Calculated properties

Formula; Theory; Remark; log10 P_rxn per collision (upper limit, 100 °C, high-P limit); log10 P_rxn per collision (upper limit, 200 °C, high-P limit); log10 P_rxn per collision (upper limit, 300 °C, high-P limit); log10 P_rxn per collision (upper limit, 400 °C, high-P limit)
the gas-phase abstraction Si(CH3)4 + Br → Si(CH2)(CH3)3 + HBr; collision-limit rate theory on ωB97M-V//ωB97X-D3(BJ); no saddle was found, and the real rate may be far lower; -6.4; -4.5; -3.2; -2.3
gas-phase proton-transfer reaction RhCl₂F + HF → RhClF₂ + HCl; collision-limit rate theory on ωB97M-V//ωB97X-D3(BJ); "this method missed its lab check on rates; no saddle was found, and the real rate may be far lower"; -7.2; -5.7; -4.8; -4.1